Simulation summary

AgPbBr3 (space group No. 161), (11-26) facet by r2SCAN+rVV10 => surface energy 0.3 J/m²